Calculated properties

rVV10 run on 4H-SnS2 [P63mc], I substituting for S (site 2 of 2), 1 in 16 finished: substitution energy = 0.21 eV
PET-OMat-S (machine-learned potential) run on Cu₂HgSiS₂Se₂ [C2, No. 5], vanadium atom occupying a silicon lattice site, on 1 of 4 sublattice sites finished: substitution energy = -0.16 eV
DFT (PBEsol) run on Zr3Cu4Ge2 [P31m], Li substituting for Cu (9-fold site), 1 in 12 finished: substitution energy = 0.79 eV
r2SCAN meta-GGA run on monoclinic Nb6C5 [C2/m], Na substituting for Nb (site 1 of 2), 1 in 18 finished: substitution energy = 3.45 eV
SevenNet-l3i5 (machine-learned potential) run on In₃S₄ [I4₁/amd, No. 141], zirconium atom occupying an indium lattice site (6-fold site), on 1 of 12 sublattice sites (remark: doubtful) finished: substitution energy = -1.89 eV
r2SCAN+rVV10 run on Mn₂FeSn₃ [Cmmm, No. 65], zinc atom occupying a tin lattice site (site 1 of 2), on 1 of 18 sublattice sites (remark: doubtful: it includes the strain energy of another functional's geometry) finished: substitution energy = 0.64 eV
DFT-LDA run on Mg9In2Al [P4/mmm], Ca substituting for Mg (site 1 of 4), 1 in 36 finished: substitution energy = -0.21 eV
PET-OMat-S (machine-learned potential) run on ScTiNi4Al2 [P4/mmm], Ta substituting for Ti, 1 in 4 finished: substitution energy = 0.50 eV